Computed values

| crystal | space group | system | theory | remark | suppression of the phonon thermal conductivity at 300 K [%] | defect-induced thermal resistivity at 300 K [m K/kW] |
|---|---|---|---|---|---|---|
| 4H-carborundum | P6_3mc | Ta_C, 4H structure, tantalum relaxes away from the quasi-cubic carbon site to resemble an interstitial next to a vacancy, net charge +3, 1 × 10^20 defects/cm^3, ignoring scattering by free carriers, mean over all directions | HSE06 (partly with r2SCAN force constants) + T-matrix and Boltzmann transport | the same calculation in r2SCAN missed its lab check on dopants that give free carriers; the defect's scattering is probably a little low; from a small supercell, whose images affect the defect strongly | 80 | 8.3 |
| ZB gallium(III) arsenide | - | Cl_i, q = +1, defect density 1×10²⁰ cm⁻³, without phonon-carrier scattering | HSE06 (partly with r2SCAN force constants) + T-matrix and Boltzmann transport | the same calculation in r2SCAN missed its lab check on dopants that give free carriers; the defect's scattering is probably a little low; from a small supercell, whose images affect the defect strongly; rough, as an atom is too loosely held to be harmonic | 47 | 19 |
| zinc-blende GeSi | F-43m | Cr on Ge's site, ordered model, charge -1, 3 unpaired electrons, no free-carrier scattering, 1e20 defects/cm³ | PBEsol (partly with r2SCAN force constants) + T-matrix and Boltzmann transport | the same calculation in r2SCAN missed its lab check on dopants that give free carriers; leaves out scattering by the defect's spin or reorientation; rough, as its electronic state depends on the k-points; the real, disordered material conducts heat much less well | 78 | 33 |
| zincblende zinc(II) selenide | F-43m | Al_Zn, q = +1, defect density 1×10²⁰ cm⁻³, without phonon-carrier scattering | HSE06 (partly with r2SCAN force constants) + T-matrix and Boltzmann transport | the same calculation in r2SCAN missed its lab check on dopants that give free carriers; the defect's scattering is probably a little low | 13 | 8.8 |
| IGZO | R3m | Si_i, ordered cell, q = +4, no phonon-electron scattering, n_def = 1e20 cm⁻³, isotropic average | r2SCAN + T-matrix and Boltzmann transport | this method missed its lab check on dopants that give free carriers; the defect's scattering is probably a little low; the real, disordered material conducts heat much less well; probably a little high, from the phonon mesh; rough, as an atom is too loosely held to be harmonic; its structure depends on the supercell's size | 59 | 60 |
| alpha-aluminium oxide | R-3c | S_O, defect charge +4, off-center S resembling an interstitial next to a vacancy, scattering by free carriers excluded, 1e20 defects per cm³, mean over crystal directions | r2SCAN + T-matrix and Boltzmann transport | this method missed its lab check on dopants that give free carriers; the defect's scattering is probably a little low | 39 | 16 |